Calculated properties

- cation-codoped polar orthorhombic Hf₀.₅Zr₀.₅O₂ containing Zn (6.25% of cation sites) and W (6.25% of cation sites), stress-free, one quasi-random Hf14Zr14Zn2W2O64 cell: r²SCAN+rVV10 ECN of Zn 5.4, mean bond length of zinc atoms 2.115 Å, ECN of Hf 6.6, mean bond length of hafnium atoms 2.125 Å, ECN of Zr 6.6, mean bond length of zirconium atoms 2.139 Å
- antipolar orthorhombic Pbca Hf₀.₅Zr₀.₅O₂ with a zinc cation fraction of 3.12% and a compensating oxygen-vacancy concentration of 1.56% of O sites, clamped to the polar phase's (111) plane at -2% biaxial strain, in its own lowest orientation, one quasi-random Zr16Hf15ZnO63 cell: r²SCAN+rVV10 ECN of Zn 5.7, mean bond length of zinc atoms 2.116 Å, ECN of Hf 6.7, mean bond length of hafnium atoms 2.116 Å, ECN of Zr 6.8, mean bond length of zirconium atoms 2.136 Å
- Be-substituted ZnO in the layered hexagonal phase, kept flat, with Be at 8.33% cation-site occupancy, clamped to the wurtzite phase's (0001) plane at 0% biaxial strain, one quasi-random Zn44Be4O48 cell: r²SCAN+rVV10 ECN of Zn 3.3, mean bond length of zinc atoms 1.889 Å, ECN of Be 3.0, mean bond length of beryllium atoms 1.542 Å, ECN of O 2.9, mean bond length of oxygen atoms 1.817 Å
- wurtzite Zn₀.₆₇Mg₀.₃₃O with 8.33% of the anions replaced by S, stress-free, one quasi-random Zn32Mg16O44S4 cell: r²SCAN+rVV10 ECN of Zn 3.8, mean bond length of zinc atoms 1.990 Å, ECN of Mg 4.0, mean bond length of magnesium atoms 1.972 Å, ECN of S 4.0, mean bond length of sulfur atoms 2.270 Å
- zinc blende ZnS, stress-free: r²SCAN+rVV10 ECN of Zn 4.0, mean bond length of zinc atoms 2.325 Å, ECN of S 4.0, mean bond length of sulfur atoms 2.325 Å